DFT results

Al2O3(1-102) (α phase, clean surface), ordered monolayer of the sulfonic acid C6H6O3S (R-SO3H → RSO3* + H*, R = phenyl, H* on a surface anion), 2.74 × 10¹⁴ molecules/cm², 2 per cell
functional: rev-vdW-DF2
remark: this kind of calculation missed its lab check; such changes were mostly too negative
work function change upon coating (vacuum level shift, no band bending): -0.82 eV